r2SCAN+rVV10 run on clean Si(001)-(2×1), reaction SiH4(g) → SiH3* + H* (dissociative adsorption) at the two atoms of one dimer (bare Si and bare Si), cell cross-section 2.36 nm² parallel to the surface finished: d(Si–Si) at the TS (bond formed) = 2.80 Å, transition-state interatomic distance of the H–Si bond made in the reaction = 1.61 Å, TS bond length of the Si–H bond that is cleaved = 1.72 Å, lower-bound estimate of the transition structure's imaginary frequency = 170 cm-1